Relaxed structures from a DFT study of Ir on In's site in In2O3 (Ia-3); on the In site with 6 O at a mean 2.18 Å

They can include metastable forms, forms that only their symmetry keeps from distorting, and reference structures, such as a clean host or a free molecule. Many lattices were held, and may come from another functional. Learned potentials proposed many of the starting structures, and made any amorphous part.

A supercell with the defect (63 In, 1 Ir and 96 O atoms, charge +3, net moment 3 μB), relaxed in HSE06:
160
Lattice="0 -10.157 -10.157 0 -10.157 10.157 -10.157 0 10.157" pbc="T T T"
In -2.208 -10.157 -7.576
O -0.973 -11.567 -6.518
O -1.394 -8.804 -6.124
In -2.558 -12.364 -5.07
In 0 -5.079 -5.079
O -1.418 -13.886 -4.115
O -3.644 -8.818 -4.129
O -4.116 -11.575 -3.728
O -1.349 -11.128 -3.707
O -0.967 -6.51 -3.747
In -2.207 -15.228 -2.558
In -2.2 -5.102 -2.557
In -2.882 -10.154 -2.549
In -5.071 -12.716 -2.207
O -3.728 -14.273 -1.418
O -6.521 -11.13 -1.41
O -1.346 -9.191 -1.427
O -4.112 -8.743 -1.354
O -0.951 -3.649 -1.358
O -0.971 -13.865 -1.349
O -1.409 -16.679 -0.973
O -3.708 -11.507 -0.971
O -1.416 -6.413 -0.975
In -2.551 -2.917 -0.056
In -0.005 -15.237 0.019
In -2.549 -13.039 0.003
In -7.574 -12.366 0.001
In 0 -10.157 0
In -5.08 -10.139 -0.006
In -2.535 -7.96 -0.005
In -5.078 -5.079 0
Ir 0 -0.001 0
O -1.272 -1.234 0.776
O -3.657 -16.58 0.978
O -1.427 -11.503 0.966
O -6.508 -8.799 0.951
O -3.647 -6.41 0.966
O -0.773 -19.04 1.232
O -4.129 -13.802 1.339
O -8.924 -10.926 1.272
O -0.966 -8.73 1.346
O -4.095 -3.643 1.332
O -1.354 -14.27 1.414
O -6.124 -11.551 1.353
O -3.744 -9.183 1.415
O -6.42 -6.037 1.442
O -1.354 -4.034 1.393
In -0.005 -12.692 2.197
In -5.055 -7.6 2.199
In -0.002 -2.582 2.209
In -2.885 -15.222 2.548
In -2.197 -10.152 2.535
In -2.885 -5.065 2.537
In -7.239 -10.101 2.552
In -5.092 -12.694 2.885
In -10.102 -7.606 2.917
In -0.003 -7.608 2.882
In -5.091 -2.547 2.885
O -1.332 -16.219 3.642
O -3.747 -11.123 3.647
O -8.799 -9.206 3.65
O -1.34 -6.027 3.645
O -4.103 -16.653 3.73
O -6.427 -14.259 3.661
O -9.179 -13.814 3.734
O -0.975 -11.572 3.744
O -6.037 -8.714 3.737
O -4.1 -6.489 3.735
O -6.422 -4.1 3.668
O -3.734 -0.978 3.657
O -3.668 -13.892 4.1
O -6.515 -11.488 4.095
O -1.415 -8.803 4.112
O -8.716 -6.421 4.12
O -3.661 -3.731 4.103
In -2.537 -17.429 5.065
In -5.078 -15.235 5.079
In -7.61 -13.041 5.091
In -2.557 -12.356 5.055
In -10.139 -10.163 5.078
In -5.079 -10.157 5.078
In -0.018 -10.151 5.079
In -7.601 -7.958 5.102
In -2.548 -7.272 5.065
In -5.079 -5.079 5.078
In 0 -5.078 5.078
In -7.62 -2.885 5.092
In -5.078 0 5.078
O -1.442 -13.894 6.036
O -8.742 -11.511 6.045
O -6.496 -16.583 6.054
O -3.643 -8.826 6.061
O -6.489 -6.422 6.057
O -6.057 -13.824 6.422
O -4.121 -11.6 6.419
O -9.182 -8.742 6.414
O -0.978 -6.5 6.423
O -6.055 -3.661 6.427
O -6.423 -19.336 6.499
O -3.735 -16.214 6.489
O -8.817 -14.287 6.512
O -1.358 -11.107 6.508
O -6.41 -9.191 6.51
O -3.73 -6.054 6.495
O -8.826 -4.096 6.514
In -0.056 -12.709 7.238
In -5.065 -17.766 7.272
In -10.154 -12.706 7.275
In -5.065 -7.62 7.272
In -7.271 -15.248 7.62
In -7.96 -10.162 7.622
In -2.92 -10.213 7.604
In -7.272 -5.092 7.609
In -10.154 -17.73 7.947
In -5.102 -12.714 7.958
In -10.152 -7.622 7.96
O -3.736 -14.277 8.715
O -6.413 -11.131 8.742
O -8.803 -6.045 8.743
O -6.062 -16.671 8.825
O -8.802 -16.279 8.764
O -9.191 -11.584 8.812
O -4.031 -8.763 8.804
O -6.028 -6.513 8.818
O -1.232 -9.391 8.885
O -9.387 -1.275 8.926
O -6.51 -13.904 9.191
O -3.649 -11.514 9.206
O -8.731 -8.811 9.191
O -6.5 -3.734 9.179
O -8.884 -19.081 9.382
In -10.152 -5.078 10.139
In -7.605 -17.396 10.213
In -7.622 -12.354 10.162
In -5.077 -10.175 10.163
In -2.581 -7.948 10.159
In -7.608 -7.275 10.154
In -5.079 -5.079 10.157
O -8.741 -13.901 11.132
O -6.45 -8.808 11.128
O -8.747 -3.636 11.13
O -9.205 -16.665 11.514
O -6.045 -11.571 11.511
O -9.186 -6.45 11.506
O -8.811 -11.123 11.584
O -3.638 -9.184 11.568
O -6.429 -6.041 11.575
In -5.086 -7.599 12.364
In -7.957 -15.213 12.714
In -7.275 -10.16 12.706
In -7.95 -5.086 12.715
O -9.19 -13.804 13.904
O -8.808 -9.186 13.864
O -6.042 -8.739 13.885
O -6.513 -11.496 14.287
O -8.74 -6.428 14.272
In -7.598 -7.949 15.227
O -8.764 -11.51 16.282
O -9.184 -8.747 16.676
In -7.947 -10.156 17.731
